Cl replacing O (ClO) in corundum-type Ga2O3 (net charge +1 e) was studied in PBEsol, where its on-site spring constant k_min of chlorine in the most compliant direction equals 6.6 eV/Å², its middle eigenvalue of the on-site force-constant matrix of Cl equals 14.5 eV/Å² and its on-site force constant of Cl along the stiffest direction equals 20.4 eV/Å².